r²SCAN run on Sc6AuZn3 in #11 finished: field gradient Vzz (Au) = 19.8 ×10²¹ V/m², field gradient's asymmetry (Au) = 0.80, quadrupole coupling size (Au) = 262 MHz, highest NQR line (Au) = 145 MHz